Calculations on the (111) surface of Ca3N2 in Ia-3 with r2SCAN yield an ionization potential of 2.38 eV.
With r2SCAN+rVV10, we obtain for the (110) surface of alacranite (As$_{8}$S$_{9}$) an ionization potential of 5.87 eV.
Calculations on Ag$_{2}$Ba$_{2}$HfSe$_{5}$(31$\bar{1}$) in C2/m, monoclinic with r2SCAN+rVV10 yield an ionization potential of 4.66 eV.
Calculations on O$_{2}$Sc(11$\bar{1}$) in C2/m, monoclinic with r2SCAN+rVV10 yield an ionization potential of 5.76 eV.
Calculations on ilmenite-type MnNiO$_{3}$(0001) in R$\bar{3}$, rhombohedral with r2SCAN+U yield an ionization potential of 5.78 eV.
With r2SCAN, we obtain for As$_{2}$F$_{2}$GaLiSr$_{2}$(112) in P$\bar{4}$m2, tetragonal an ionization potential of 4.04 eV.
Calculations on the SbSiTe3(0001) surface in R-3 with r2SCAN+rVV10 yield an ionization potential of 4.95 eV.
With r2SCAN+rVV10, we obtain for O$_{4}$Sn$_{2}$Ti(110) in P4$_{2}$/mbc, tetragonal an ionization potential of 4.92 eV.
Calculations on CdInSbTe(11$\bar{2}$0) in R3m, rhombohedral with r2SCAN+rVV10 yield an ionization potential of 5.11 eV.
Calculations on Se$_{4}$SnSrZn(110) in Ama2, orthorhombic with r2SCAN+rVV10 yield an ionization potential of 6.16 eV.
Calculations on the (001) surface of RbLiO in Pnma with r2SCAN yield an ionization potential of 2.01 eV.
Calculations on the (100) surface of galena (PbS) in Fm$\bar{3}$m, cubic with r2SCAN yield an ionization potential of 4.41 eV. As measured, PbS (Fm-3m) has an ionisation energy of 5 eV (photoemission threshold).
Calculations on B$_{4}$O$_{7}$Sr(010) in Pmn2$_{1}$, orthorhombic with r2SCAN yield an ionization potential of 6.32 eV.
With r2SCAN, we obtain for O$_{2}$Si(001) in C2/m, monoclinic an ionization potential of 8.43 eV. Experiment gives O2Si (amorphous) an ionisation energy of 9.4 eV.
With r2SCAN, we obtain for the (100) surface of Mg2PN3 in Cmc21 an ionization potential of 3.76 eV.
With r2SCAN+rVV10, we obtain for C$_{18}$H$_{5}$BO$_{2}$NSClF$_{10}$(010) in P$\bar{1}$, triclinic an ionization potential of 6.56 eV.